First-principles data

We ran r2SCAN on HSE06 geometries on Hf replacing Al adjacent to Zn replacing Al in wurtzite AlN [P6_3mc] (charge +1, spin 1/2, about Cs symmetry, nucleus: N with 4 Al at 1.89 to 1.90 Å, 2.92 Å from the atom with the most spin) (remark: in a test radical the isotropic part was over 25% off the all-electron value) and found that its isotropic ¹⁴N hyperfine coupling a is 3.72 MHz and its axial ¹⁴N hyperfine coupling b (A∥ = a + 2b) is 2.96 MHz. We ran HSE06 on C on B's site next to O on N's site in BN [F-43m] (charge +1, spin 1/2, about C3v symmetry, nucleus: N with 4 B at 1.54 to 1.56 Å, 3.72 Å from the atom with the most spin, mean of 3 alike) and found that its isotropic ¹⁴N hyperfine coupling a is 4.15 MHz, its axial ¹⁴N hyperfine coupling b (A∥ = a + 2b) is 0.47 MHz, its quadrupole coupling eQVzz/h of ¹⁴N is 0.10 MHz, its net spin on the atom (in its Voronoi cell) is 0.007 electrons, its net s spin on the atom (in its PAW sphere) is 0.001 electrons and its net p spin on the atom (in its PAW sphere) is 0.005 electrons. We ran DD-PBE0 on HSE06 geometries on Cr replacing Ga in wurtzite GaN (charge -1, spin 2, about C3v symmetry, nucleus: N with 3 Ga at 1.92 Å and 1 Cr at 2.02 Å, 2.02 Å from the atom with the most spin) and found that its isotropic ¹⁴N hyperfine coupling a is -3.01 MHz, its axial ¹⁴N hyperfine coupling b (A∥ = a + 2b) is -0.36 MHz, its quadrupole coupling eQVzz/h of ¹⁴N is -1.05 MHz and its net spin on the atom (in its Voronoi cell) is 0.027 electrons.